Cr1 N1 (P6_3/mmc, hexagonal) | GGA-PBEsol | density of states within about 0.2 eV of the Fermi energy: 0.666 states/eV per atom
Mg3RuPd2InGe2 (Amm2) | r2SCAN+rVV10+SOC | volume per atom: 16.6 Å³/atom
Cd2 Hg2 S3 Se3 Zn2 (P1, triclinic), P1-type order, 75% pairs of dissimilar atoms | Stillinger-Weber (force field) | VRH shear modulus G: 29.20 GPa | VRH-averaged elastic modulus E: 76.09 GPa | highest Γ-point phonon frequency of the simulation cell: 417.2 cm^-1 | energy relative to the Cm ordering: -5.314 meV/atom | VRH Poisson's ratio: 0.303 | longitudinal sound velocity vl (polycrystalline): 4.107 km/s
Hf2 Se4 Te6 Zr3 (Cm, monoclinic) | rev-vdW-DF2 | ΔHf: -1.05 eV/atom